Relaxed structures from a DFT study of Cd on Zn's site in Zn2SnO4 (P4122)

They can include metastable forms and reference structures, such as a clean host or a free molecule. Learned potentials proposed many of the starting structures, and made any amorphous part.

A periodic cell (CdO64Sn16Zn31), relaxed in HSE06 with forces of up to 0.12 eV/Å left:
112
Lattice="6.133 6.133 -8.6148 6.133 -6.133 -8.6148 -6.133 6.133 -8.6148" pbc="T T T"
Zn 4.703 6.114 -23.706
O 4.55 3.2 -21.632
O 4.561 6.06 -21.587
Sn 3.068 4.694 -21.535
Zn 6.115 4.703 -21.522
O 7.725 3.167 -21.433
O 2.929 4.551 -19.477
Sn 7.571 3.056 -19.375
O 6.198 4.542 -19.415
O 2.934 1.587 -19.31
O 6.201 1.568 -19.333
O 9.058 1.573 -19.292
O 2.933 7.72 -19.29
Zn 4.575 4.58 -18.303
O 1.589 0.078 -17.276
O 7.701 0.066 -17.279
Sn 3.093 1.443 -17.264
O 1.603 2.928 -17.322
O 7.706 2.926 -17.32
O 1.576 6.208 -17.278
O 1.588 9.066 -17.322
O 4.574 0.068 -17.199
O 10.674 0.063 -17.197
Zn 6.139 1.38 -17.226
Sn 9.188 1.436 -17.238
O 4.566 2.942 -17.151
O 4.56 6.21 -17.18
Zn 0.003 7.518 -17.231
Sn 3.068 7.578 -17.23
Zn 1.556 4.58 -16.155
Zn 7.683 4.578 -16.166
O -0.189 1.558 -15.225
O 3.31 1.56 -15.228
O 9.301 1.594 -15.181
O 3.209 7.715 -15.171
Zn 4.758 0.006 -15.076
O 6.079 1.582 -15.124
Sn -1.487 3.084 -15.1
Sn 4.716 3.08 -15.088
Zn -1.378 6.134 -15.078
Zn 4.748 6.142 -15.077
O -0.072 7.706 -15.129
Sn -1.439 9.199 -15.079
O 3.199 -1.593 -14.964
O 6.055 -1.567 -15.019
O 9.335 -1.583 -14.981
O -0.08 4.546 -15.037
O 3.202 4.538 -14.976
O 6.067 4.577 -15.025
O -0.074 10.694 -15.026
Cd 1.543 1.543 -13.998
Zn 7.687 1.558 -13.995
Zn 1.558 7.686 -14.003
O 4.568 -2.947 -13.011
O 4.545 -0.079 -12.96
O -1.592 3.197 -13.031
O 4.538 3.201 -13.021
O -1.568 6.057 -12.978
O 4.576 6.067 -12.972
Sn 3.083 -1.488 -12.895
Zn 6.135 -1.376 -12.918
O 7.708 -0.071 -12.869
Sn -3.063 4.692 -12.923
Sn 3.078 4.715 -12.909
Zn 0.005 4.759 -12.921
Zn 6.142 4.751 -12.921
O 1.583 6.08 -12.872
O 7.721 -2.927 -12.827
O 1.559 -0.189 -12.775
O 7.716 3.208 -12.826
O 1.558 3.311 -12.772
Zn -1.544 7.683 -11.852
Zn -1.553 1.557 -11.846
Zn 4.579 1.556 -11.842
Zn 4.577 7.683 -11.832
O -3.202 4.548 -10.864
Sn 7.577 -3.064 -10.766
O 2.944 -1.619 -10.84
O 6.211 -1.571 -10.816
Zn 7.521 0.003 -10.766
Sn 7.577 3.066 -10.767
O 0.067 4.575 -10.798
O 2.942 4.566 -10.846
O 6.212 4.561 -10.818
Zn 1.381 6.139 -10.772
O 6.211 -4.56 -10.715
Zn 1.373 -0.014 -10.742
O 0.08 1.588 -10.721
O 2.927 1.604 -10.673
O 6.208 1.575 -10.719
Sn 1.442 3.095 -10.735
Zn 4.581 -1.554 -9.69
Zn -1.556 4.578 -9.691
Zn 4.582 4.575 -9.695
O 1.574 0.078 -8.668
O 1.587 2.934 -8.687
Zn 6.12 -4.763 -8.642
O 4.562 0.076 -8.566
Zn -0.002 1.389 -8.614
Sn 3.071 1.444 -8.615
O 4.514 -3.191 -8.541
O -1.585 2.933 -8.52
O 4.552 2.93 -8.522
Zn -4.575 4.58 -7.536
Zn 1.55 4.588 -7.53
O 3.206 1.588 -6.555
O -0.069 1.579 -6.513
Sn -1.44 3.068 -6.462
O 3.186 -1.565 -6.371
Zn 1.557 1.557 -5.383
O 1.581 -0.069 -4.255
Zn 1.391 -0.002 -2.153

A periodic cell (CdO64Sn16Zn31, charge +2), relaxed in HSE06:
112
Lattice="6.133 6.133 -8.6148 6.133 -6.133 -8.6148 -6.133 6.133 -8.6148" pbc="T T T"
Zn 4.789 5.987 -23.641
O 4.493 3.152 -21.624
O 4.53 6.017 -21.596
Zn 6.027 4.558 -21.492
O 7.711 3.209 -21.436
Zn 4.578 7.655 -20.469
O 2.915 4.555 -19.481
Sn 7.614 3.083 -19.369
O 6.216 4.562 -19.43
O 2.94 1.597 -19.316
O 6.243 1.598 -19.317
O 9.125 1.629 -19.266
O 2.917 7.733 -19.309
Zn 4.572 4.609 -18.314
O 1.563 0.137 -17.281
O 7.743 0.079 -17.257
Sn 3.136 1.443 -17.284
O 1.573 2.897 -17.3
O 7.811 2.955 -17.309
O 1.55 6.245 -17.317
O 1.565 9.081 -17.327
O 4.609 0.084 -17.213
Zn 6.168 1.403 -17.226
Sn 9.232 1.405 -17.226
O 4.591 2.974 -17.174
O 4.53 6.225 -17.179
Sn 3.052 7.612 -17.247
O 10.784 0.085 -17.074
Zn 1.609 4.657 -16.269
Zn 7.627 4.611 -16.182
O 3.38 1.591 -15.261
O 3.189 7.73 -15.183
Zn 4.786 0.039 -15.089
O 9.443 1.547 -15.143
O 6.137 1.622 -15.144
Sn 4.751 3.108 -15.101
Zn -1.437 6.149 -15.059
Zn 4.729 6.178 -15.089
O -0.105 7.616 -15.123
Sn -1.501 9.11 -15.075
O 6.039 -1.545 -15.025
O 0.051 4.246 -15.014
O 3.14 4.491 -14.952
O 6.055 4.624 -15.026
O -0.119 10.517 -15.044
Cd 1.531 2.372 -14.498
O 0.834 0.416 -14.327
Zn 7.685 1.557 -13.955
Zn 1.546 7.702 -14.02
O 1.34 -0.103 -13.063
O -1.604 3.183 -13.06
O 4.513 -2.883 -13.034
Sn 3.018 -1.416 -13.001
O 4.492 -0.043 -12.99
O 4.548 3.246 -13.026
O -1.544 6.032 -12.987
O 4.592 6.111 -12.997
Sn 9.15 -1.453 -12.935
Zn 6.081 -1.369 -12.919
O 7.672 -0.075 -12.878
Sn -3.072 4.708 -12.874
Zn 0.021 4.794 -12.85
Sn 3.112 4.779 -12.858
Zn 6.138 4.769 -12.916
O 7.686 -2.924 -12.838
O 7.727 3.222 -12.828
O 1.595 6.125 -12.846
O 1.583 3.41 -12.689
Zn 4.544 1.589 -11.868
Zn -1.519 7.674 -11.828
O 2.874 -1.479 -10.931
O 6.219 -4.543 -10.796
Sn 7.586 -3.049 -10.787
O 6.196 -1.574 -10.82
Zn 7.5 0.027 -10.797
Sn 7.554 3.073 -10.761
O -3.204 4.557 -10.843
O 0.075 4.598 -10.766
O 2.971 4.602 -10.79
O 6.209 4.586 -10.807
Zn 1.304 0.024 -10.708
O 0.066 1.606 -10.726
O 2.886 1.578 -10.688
O 6.176 1.586 -10.735
Sn 1.444 3.111 -10.701
Zn 1.395 6.153 -10.748
Zn 4.564 -1.511 -9.756
Zn -1.553 4.58 -9.672
Zn 4.611 4.551 -9.65
Zn 6.117 -4.759 -8.833
O 1.531 0.088 -8.665
O 1.585 2.925 -8.673
Zn -0.031 1.424 -8.604
Sn 3.049 1.412 -8.63
Zn 6.107 1.407 -8.631
O 4.628 -3.252 -8.492
O 4.538 0.023 -8.535
O -1.589 2.941 -8.529
O 4.526 2.879 -8.529
Zn -4.628 4.638 -7.522
Zn 1.535 4.575 -7.518
O 3.158 1.538 -6.56
Sn 4.502 -2.956 -6.486
O -0.094 1.605 -6.512
Sn -1.46 3.094 -6.477
O 3.155 -1.498 -6.362
O 3.185 4.512 -6.369
O -2.953 4.561 -6.411
Zn 1.512 1.557 -5.38
O 1.583 -0.063 -4.248
Zn -1.557 1.611 -3.287
Zn 1.413 0 -2.168

A periodic cell (CdO64Sn16Zn31, charge +1, net moment 1 μB), relaxed in HSE06 with forces of up to 0.12 eV/Å left:
112
Lattice="6.133 6.133 -8.6148 6.133 -6.133 -8.6148 -6.133 6.133 -8.6148" pbc="T T T"
Zn 4.796 6.037 -23.646
O 4.491 3.158 -21.628
O 4.541 6.024 -21.602
Zn 6.034 4.554 -21.503
O 7.715 3.182 -21.436
Zn 4.581 7.669 -20.472
O 2.917 4.563 -19.488
Sn 7.591 3.067 -19.37
O 6.202 4.55 -19.432
O 2.927 1.605 -19.307
O 6.22 1.582 -19.322
O 9.099 1.607 -19.265
O 2.921 7.745 -19.311
Zn 4.568 4.61 -18.313
O 7.724 0.074 -17.267
O 1.546 0.154 -17.26
Sn 3.114 1.463 -17.273
O 1.573 2.939 -17.301
O 7.758 2.941 -17.316
O 1.558 6.262 -17.325
Sn 3.056 7.624 -17.253
O 1.574 9.103 -17.327
O 4.577 0.085 -17.202
Zn 6.149 1.393 -17.225
Sn 9.206 1.425 -17.208
O 4.58 2.975 -17.174
O 4.535 6.235 -17.189
O 10.752 0.09 -17.09
Zn 1.598 4.691 -16.23
O 3.333 1.628 -15.249
O 3.194 7.734 -15.189
Zn 4.746 0.039 -15.078
O 9.362 1.547 -15.149
O 6.099 1.606 -15.139
Sn -1.476 3.062 -15.076
Sn 4.74 3.113 -15.101
Zn -1.388 6.095 -15.098
Zn 4.736 6.167 -15.094
O -0.103 7.642 -15.136
Sn -1.512 9.112 -15.082
O -0.145 10.54 -15.051
O 3.187 -1.583 -14.998
O 6.036 -1.544 -15.028
O 0.007 4.492 -15.018
O 3.176 4.54 -14.966
O 6.072 4.613 -15.035
Cd 1.387 2.322 -14.55
O 0.95 0.313 -14.205
Zn 7.684 1.566 -13.981
Zn 1.54 7.695 -14.029
O 4.537 -2.914 -13.028
Sn 3.055 -1.462 -12.96
O 4.507 -0.059 -12.981
O -1.582 3.2 -13.005
O 4.553 3.243 -13.028
O -1.561 6.054 -12.982
O 4.595 6.104 -12.99
Zn 6.099 -1.365 -12.927
Sn 9.156 -1.443 -12.941
O 1.427 -0.17 -12.931
O 7.677 -0.066 -12.879
Sn -3.056 4.691 -12.915
Zn 0.019 4.825 -12.863
Sn 3.108 4.766 -12.876
Zn 6.145 4.765 -12.923
O 7.691 -2.924 -12.837
O 7.719 3.222 -12.83
O 1.607 6.129 -12.844
O 1.581 3.393 -12.734
Zn 4.546 1.584 -11.872
Zn -1.54 7.67 -11.834
O 2.881 -1.521 -10.903
O -3.208 4.574 -10.859
O 6.22 -4.542 -10.775
Sn 7.579 -3.039 -10.782
O 6.195 -1.563 -10.826
Zn 7.498 0.037 -10.799
Sn 7.561 3.089 -10.765
O 0.078 4.595 -10.774
O 2.967 4.586 -10.809
O 6.207 4.596 -10.807
Zn 1.311 0.005 -10.709
O 0.071 1.594 -10.725
O 2.889 1.578 -10.697
O 6.182 1.602 -10.74
Sn 1.442 3.102 -10.733
Zn 1.402 6.148 -10.747
Zn 4.564 -1.539 -9.727
Zn -1.56 4.591 -9.689
Zn 4.602 4.569 -9.652
Zn 6.092 -4.723 -8.788
O 1.545 0.072 -8.66
O 1.581 2.922 -8.693
O 4.548 0.051 -8.575
Zn -0.018 1.415 -8.609
Sn 3.051 1.415 -8.639
Zn 6.11 1.422 -8.636
O 4.574 -3.226 -8.544
O 4.518 2.894 -8.536
O -1.584 2.95 -8.531
Zn 1.559 -1.547 -7.541
Zn 1.533 4.576 -7.53
Zn -4.628 4.658 -7.493
O 3.161 1.528 -6.57
O -0.087 1.6 -6.519
Sn -1.451 3.089 -6.478
O 3.23 -1.595 -6.375
O 3.172 4.508 -6.37
Zn 1.525 1.552 -5.383
O 1.591 -0.072 -4.265
Zn -1.561 1.586 -3.257
Zn 1.416 0.008 -2.169

A periodic cell (CdO64Sn16Zn31, charge +2), relaxed in DD-RSH-CAM with forces of up to 0.17 eV/Å left:
112
Lattice="6.133 6.133 -8.6148 6.133 -6.133 -8.6148 -6.133 6.133 -8.6148" pbc="T T T"
Zn 4.696 5.968 -23.667
O 4.493 3.161 -21.641
O 4.523 6.011 -21.61
Zn 6.03 4.568 -21.505
O 7.721 3.2 -21.43
Zn 4.577 7.654 -20.467
O 2.914 4.549 -19.492
Sn 7.608 3.084 -19.376
O 6.225 4.558 -19.433
O 2.94 1.605 -19.315
O 6.256 1.599 -19.32
O 9.116 1.636 -19.261
O 2.911 7.742 -19.292
Zn 4.579 4.616 -18.314
O 7.746 0.101 -17.259
O 1.566 0.162 -17.278
Sn 3.134 1.459 -17.293
O 1.588 2.902 -17.331
O 7.81 2.957 -17.326
O 1.557 6.254 -17.306
O 1.571 9.081 -17.329
O 4.594 0.1 -17.214
Zn 6.16 1.408 -17.227
Sn 9.227 1.425 -17.233
O 4.588 2.977 -17.17
O 4.524 6.245 -17.181
Sn 3.05 7.619 -17.241
O 10.764 0.107 -17.092
Zn 1.611 4.644 -16.267
Zn 7.623 4.624 -16.195
O 3.38 1.609 -15.285
O 9.445 1.56 -15.16
O 3.191 7.737 -15.192
Zn 4.758 0.04 -15.087
O 6.116 1.626 -15.143
Sn 4.744 3.11 -15.105
Zn 4.727 6.178 -15.087
O -0.133 7.628 -15.117
Sn -1.505 9.127 -15.081
O -0.156 10.551 -15.056
O 3.183 -1.584 -15.001
O 6.019 -1.55 -15.028
O 0.09 4.136 -15.001
O 6.047 4.617 -15.033
Zn -1.521 6.199 -15.043
O 3.148 4.486 -14.943
Cd 1.544 2.338 -14.463
O 0.931 0.364 -14.236
Zn 7.668 1.553 -13.952
Zn 1.539 7.694 -14.018
O -1.63 3.186 -13.071
O 4.523 -2.897 -13.043
Sn 3.043 -1.45 -12.981
O 1.396 -0.165 -12.989
O 4.494 -0.064 -12.987
O 4.544 3.244 -13.039
O -1.55 6.01 -12.992
O 4.585 6.091 -12.997
Sn 9.154 -1.459 -12.93
Zn 6.091 -1.374 -12.927
O 7.685 -0.087 -12.878
Sn -3.079 4.695 -12.871
Zn 0.028 4.776 -12.86
Sn 3.112 4.768 -12.861
Zn 6.139 4.756 -12.918
O 1.6 6.104 -12.854
O 7.699 -2.919 -12.831
O 7.728 3.222 -12.812
O 1.594 3.411 -12.673
Zn 4.555 1.582 -11.869
Zn -1.514 7.673 -11.832
O 2.882 -1.506 -10.928
O -3.206 4.554 -10.853
O 6.236 -4.538 -10.806
Sn 7.593 -3.049 -10.792
O 6.213 -1.577 -10.821
Zn 7.512 0.026 -10.79
Sn 7.56 3.078 -10.752
O 0.087 4.594 -10.769
O 2.97 4.602 -10.803
O 6.225 4.583 -10.809
Zn 1.406 6.152 -10.754
Zn 1.315 0.025 -10.721
O 0.081 1.618 -10.729
O 2.892 1.599 -10.68
O 6.195 1.593 -10.729
Sn 1.452 3.118 -10.703
Zn 4.573 -1.5 -9.753
Zn -1.547 4.586 -9.671
Zn 4.612 4.556 -9.659
Zn 6.11 -4.75 -8.856
O 1.54 0.109 -8.674
O 1.587 2.931 -8.687
Zn -0.033 1.435 -8.612
Sn 3.045 1.43 -8.64
Zn 6.109 1.409 -8.62
O 4.617 -3.251 -8.487
O 4.525 0.046 -8.53
O -1.597 2.941 -8.517
O 4.515 2.883 -8.519
Zn 1.518 4.586 -7.524
Zn -4.632 4.668 -7.496
O 3.153 1.562 -6.574
Sn 4.491 -2.947 -6.492
O -0.107 1.61 -6.516
Sn -1.467 3.092 -6.478
O 3.164 -1.495 -6.357
O 3.17 4.506 -6.358
Zn 1.5 1.556 -5.377
O 1.591 -0.078 -4.252
Zn -1.554 1.595 -3.286
Zn 1.428 0.002 -2.171

A periodic cell (CdO64Sn16Zn31, charge +1, net moment 1 μB), relaxed in DD-RSH-CAM with forces of up to 0.17 eV/Å left:
112
Lattice="6.133 6.133 -8.6148 6.133 -6.133 -8.6148 -6.133 6.133 -8.6148" pbc="T T T"
O 4.505 3.176 -21.641
O 4.532 6.025 -21.624
Zn 6.057 4.618 -21.549
O 7.723 3.191 -21.44
Zn 4.58 7.671 -20.472
O 2.921 4.554 -19.49
Sn 7.581 3.073 -19.387
O 6.21 4.552 -19.448
O 2.923 1.61 -19.297
O 6.228 1.587 -19.328
O 9.08 1.612 -19.272
O 2.921 7.755 -19.294
Zn 4.581 4.615 -18.312
O 7.723 0.097 -17.272
Sn 3.105 1.476 -17.272
O 1.579 2.943 -17.316
O 7.751 2.946 -17.338
O 1.567 6.274 -17.316
O 1.585 9.107 -17.331
O 4.561 0.102 -17.2
O 1.546 0.173 -17.246
Zn 6.139 1.4 -17.228
Sn 9.192 1.453 -17.235
O 4.573 2.973 -17.166
O 4.533 6.254 -17.193
Sn 3.056 7.632 -17.247
O 10.713 0.108 -17.132
Zn 1.587 4.685 -16.221
O 3.323 1.645 -15.263
O 9.363 1.554 -15.177
O 3.202 7.74 -15.196
Zn 10.73 -0.137 -15.094
Zn 4.72 0.037 -15.072
O 6.077 1.61 -15.137
Sn -1.504 3.085 -15.081
Sn 4.726 3.111 -15.103
Zn -1.399 6.112 -15.095
Zn 4.729 6.166 -15.094
O -0.111 7.667 -15.134
Sn -1.511 9.121 -15.08
O -0.203 10.595 -15.076
O 3.202 -1.599 -14.961
O 6.023 -1.552 -15.031
O -0.027 4.495 -15.025
O 3.179 4.537 -14.963
O 6.053 4.603 -15.038
Cd 1.367 2.231 -14.502
O 1.094 0.21 -14.094
Zn 7.669 1.561 -13.978
Zn 1.544 7.695 -14.024
O 4.564 -2.941 -13.032
O 4.535 -0.087 -12.972
O -1.6 3.202 -13.026
O 4.541 3.24 -13.041
O -1.574 6.042 -12.986
O 4.582 6.076 -12.991
Sn 3.108 -1.505 -12.925
Sn 9.17 -1.458 -12.922
Zn 6.13 -1.374 -12.938
O 7.702 -0.08 -12.875
Sn -3.063 4.686 -12.917
Sn 3.096 4.749 -12.892
Zn 6.141 4.749 -12.924
Zn 0.013 4.813 -12.87
O 1.605 6.109 -12.855
O 7.709 -2.924 -12.823
O 1.554 -0.196 -12.804
O 7.723 3.223 -12.817
O 1.574 3.387 -12.743
Zn 4.556 1.574 -11.871
Zn -1.539 7.674 -11.842
O 2.909 -1.569 -10.886
O -3.211 4.573 -10.871
O 6.236 -4.539 -10.775
Sn 7.585 -3.038 -10.778
O 6.218 -1.566 -10.823
Zn 7.511 0.04 -10.79
Sn 7.572 3.092 -10.759
O 0.09 4.59 -10.779
O 2.956 4.577 -10.835
O 6.225 4.59 -10.809
Zn 1.409 6.149 -10.758
Zn 1.328 0.009 -10.71
O 0.082 1.605 -10.73
O 2.899 1.6 -10.679
O 6.202 1.612 -10.736
Sn 1.447 3.101 -10.745
Zn 4.579 -1.529 -9.718
Zn -1.555 4.599 -9.688
Zn 4.598 4.566 -9.675
Zn 6.082 -4.729 -8.801
O 1.556 0.094 -8.667
O 1.583 2.927 -8.712
O 4.544 0.075 -8.571
Zn -0.019 1.427 -8.617
Sn 3.053 1.433 -8.637
Zn 6.117 1.434 -8.632
O 4.57 -3.228 -8.529
O 4.511 2.902 -8.524
O -1.59 2.952 -8.521
Zn 1.54 -1.535 -7.553
Zn 1.51 4.583 -7.546
Zn -4.629 4.687 -7.444
O 3.169 1.546 -6.579
O -0.096 1.602 -6.523
Sn -1.453 3.084 -6.478
O 3.212 -1.593 -6.37
O 3.149 4.499 -6.357
Zn 1.522 1.549 -5.386
O 1.591 -0.086 -4.269
Zn -1.554 1.56 -3.254
Zn 1.427 0.009 -2.171

A periodic cell (CdO64Sn16Zn31), relaxed in DD-RSH-CAM with forces of up to 0.17 eV/Å left:
112
Lattice="6.133 6.133 -8.6148 6.133 -6.133 -8.6148 -6.133 6.133 -8.6148" pbc="T T T"
Zn 4.693 6.116 -23.707
O 4.543 3.201 -21.642
O 4.555 6.043 -21.586
Sn 3.068 4.685 -21.535
Zn 6.116 4.694 -21.521
O 7.733 3.166 -21.422
O 2.93 4.543 -19.488
Sn 7.581 3.055 -19.376
O 6.216 4.535 -19.413
O 2.935 1.594 -19.299
O 6.219 1.573 -19.335
O 9.059 1.58 -19.281
O 2.933 7.728 -19.279
Zn 4.582 4.585 -18.303
O 1.594 0.095 -17.274
O 7.706 0.084 -17.277
Sn 3.092 1.453 -17.263
O 1.61 2.93 -17.332
O 7.713 2.927 -17.331
O 1.582 6.226 -17.277
O 1.595 9.067 -17.332
O 4.568 0.087 -17.201
O 10.668 0.082 -17.199
Zn 6.139 1.393 -17.227
Sn 9.187 1.447 -17.238
O 4.555 6.228 -17.181
Zn 0.002 7.53 -17.231
Sn 3.067 7.588 -17.23
O 4.558 2.942 -17.14
Zn 1.55 4.587 -16.155
Zn 7.677 4.584 -16.165
O -0.204 1.566 -15.22
O 3.306 1.57 -15.237
O 9.301 1.601 -15.192
O 3.208 7.723 -15.182
Zn 4.745 0.007 -15.077
O 6.062 1.588 -15.123
Sn -1.495 3.084 -15.099
Sn 4.706 3.079 -15.087
Zn -1.39 6.134 -15.078
Zn 4.737 6.142 -15.077
O -0.09 7.712 -15.128
Sn -1.448 9.2 -15.078
O 3.198 -1.601 -14.954
O 9.335 -1.59 -14.97
O -0.097 4.541 -15.038
O 3.202 4.531 -14.966
O 6.049 4.571 -15.026
O -0.091 10.688 -15.027
Cd 1.537 1.537 -13.999
Zn 7.681 1.552 -13.996
Zn 1.552 7.68 -14.002
O 4.559 -2.947 -13.022
O 4.54 -0.097 -12.959
O -1.599 3.196 -13.041
O 4.531 3.201 -13.031
O -1.573 6.039 -12.976
O 4.569 6.049 -12.971
Sn 3.082 -1.496 -12.896
Zn 6.135 -1.389 -12.919
O 7.713 -0.089 -12.871
Sn -3.062 4.682 -12.924
Zn 0.006 4.746 -12.921
Sn 3.078 4.705 -12.91
Zn 6.142 4.739 -12.921
O 1.588 6.063 -12.873
O 7.73 -2.928 -12.816
O 1.566 -0.203 -12.779
O 7.724 3.208 -12.815
O 1.568 3.306 -12.763
Zn -1.538 7.677 -11.852
Zn -1.548 1.551 -11.845
Zn 4.586 1.55 -11.842
Zn 4.584 7.677 -11.833
O 2.945 -1.627 -10.852
O -3.201 4.54 -10.875
O 2.942 4.558 -10.858
Sn 7.587 -3.065 -10.765
O 6.229 -1.578 -10.814
Zn 7.532 0.002 -10.767
Sn 7.587 3.066 -10.767
O 0.086 4.569 -10.796
O 6.229 4.555 -10.817
Zn 1.394 6.139 -10.771
O 6.228 -4.554 -10.716
Zn 1.385 -0.015 -10.745
O 0.097 1.593 -10.722
O 2.928 1.611 -10.663
O 6.226 1.581 -10.72
Sn 1.451 3.093 -10.736
Zn 4.586 -1.549 -9.691
Zn -1.549 4.586 -9.692
Zn 4.586 4.583 -9.695
O 1.58 0.095 -8.668
O 1.595 2.935 -8.699
Zn 6.119 -4.75 -8.639
O 4.556 0.094 -8.568
Zn -0.002 1.401 -8.614
Sn 3.07 1.453 -8.615
O 4.506 -3.19 -8.53
O -1.593 2.934 -8.509
O 4.544 2.931 -8.511
Zn -4.581 4.584 -7.536
Zn 1.543 4.594 -7.531
O 3.205 1.596 -6.566
O -0.086 1.585 -6.511
Sn -1.45 3.068 -6.462
O 3.186 -1.574 -6.361
O -0.096 4.56 -6.406
Zn 1.551 1.55 -5.383
O 1.587 -0.087 -4.256
Zn 1.403 -0.002 -2.153

A periodic cell (CdO64Sn16Zn31, charge +1, net moment 1 μB), relaxed in DD-RSH-CAM with forces of up to 0.21 eV/Å left:
112
Lattice="6.133 6.133 -8.6148 6.133 -6.133 -8.6148 -6.133 6.133 -8.6148" pbc="T T T"
Zn 4.681 6.118 -23.7
O 6.06 4.561 -23.584
O 4.518 3.183 -21.641
O 4.562 6.019 -21.575
Zn 6.023 4.597 -21.471
O 7.721 3.224 -21.424
Zn 4.581 7.677 -20.464
O 2.924 4.54 -19.485
Sn 7.573 3.056 -19.366
O 6.221 4.556 -19.431
O 2.931 1.593 -19.303
O 6.219 1.58 -19.35
O 9.063 1.61 -19.294
O 2.934 7.726 -19.279
Zn 4.561 4.588 -18.294
O 1.6 0.094 -17.262
O 7.708 0.09 -17.291
Sn 3.104 1.446 -17.276
O 1.618 2.923 -17.324
O 7.713 2.938 -17.337
O 1.582 6.23 -17.279
O 1.596 9.066 -17.326
O 4.578 0.081 -17.208
O 10.664 0.083 -17.202
Zn 6.141 1.395 -17.228
Sn 9.188 1.453 -17.241
O 4.559 6.229 -17.18
Zn 0.005 7.536 -17.229
Sn 3.068 7.586 -17.234
O 4.566 2.943 -17.147
Zn 1.548 4.598 -16.167
Zn 7.678 4.574 -16.131
O 3.329 1.559 -15.25
O -0.23 1.565 -15.24
O 9.293 1.603 -15.196
O 3.216 7.725 -15.181
Zn 4.758 0.003 -15.088
O 6.066 1.585 -15.127
Sn 4.716 3.079 -15.09
Zn -1.385 6.137 -15.071
Zn 4.741 6.136 -15.074
O -0.083 7.719 -15.122
Sn -1.446 9.198 -15.081
O 9.345 -1.585 -14.968
O -0.092 4.531 -15.034
O 3.191 4.515 -14.96
O 6.048 4.569 -15.017
O 3.203 -1.612 -14.94
Cd 1.529 1.741 -14.15
Zn 7.68 1.558 -13.995
Zn 1.558 7.677 -14.01
O 4.581 -2.978 -13.021
O 4.529 -0.109 -12.955
O -1.598 3.189 -13.046
O 4.522 3.188 -13.032
O -1.573 6.033 -12.976
O 4.578 6.044 -12.971
Sn 3.146 -1.555 -12.9
Zn 6.155 -1.39 -12.925
Sn 9.18 -1.45 -12.917
O 1.586 -0.12 -12.932
O 7.709 -0.083 -12.87
Sn -3.063 4.675 -12.913
Sn 3.088 4.71 -12.905
Zn 6.148 4.73 -12.916
Zn 0.003 4.755 -12.917
O 1.597 6.072 -12.867
O 7.718 -2.926 -12.811
O 7.723 3.206 -12.812
O 1.567 3.323 -12.753
Zn -1.553 7.657 -11.851
Zn 4.591 1.55 -11.838
Zn 4.606 7.648 -11.823
O 2.891 -1.548 -10.882
O -3.198 4.538 -10.869
O 2.942 4.546 -10.856
Sn 7.579 -3.064 -10.757
O 6.216 -1.579 -10.819
Zn 7.526 0.003 -10.763
Sn 7.589 3.066 -10.764
O 0.087 4.554 -10.797
O 6.231 4.554 -10.814
Zn 1.387 6.131 -10.768
O 6.234 -4.562 -10.707
O 0.119 1.552 -10.739
O 2.897 1.555 -10.675
O 6.224 1.582 -10.716
Sn 1.451 3.08 -10.734
Zn 1.362 -0.048 -10.589
Zn 4.588 -1.531 -9.685
Zn -1.548 4.58 -9.694
Zn 4.589 4.587 -9.7
O 1.598 2.929 -8.701
Zn 6.118 -4.763 -8.65
O 1.581 0.101 -8.607
O 4.554 0.1 -8.563
Zn -0.004 1.412 -8.594
Sn 3.077 1.461 -8.602
O 4.489 -3.174 -8.542
O -1.581 2.925 -8.512
O 4.548 2.938 -8.51
Zn -4.58 4.581 -7.537
Zn 1.551 4.601 -7.539
O 3.211 1.6 -6.558
Sn 4.62 -3.041 -6.496
O -0.079 1.578 -6.509
Sn -1.43 3.06 -6.472
O 3.186 -1.569 -6.352
O -0.088 4.559 -6.406
Zn 1.556 1.544 -5.374
O 1.59 -0.09 -4.251
Zn 1.408 -0.009 -2.152
